Within DFT-PBEsol, a neutral vacant silicon site in Co<sub>6</sub>BSi<sub>2</sub> [P-62m, no. 189] (27-atom cell, μ<sub>i</sub> = μ<sub>i</sub>(pure element)) is found to have a defect formation enthalpy ΔH<sub>f</sub> of 2.95 eV.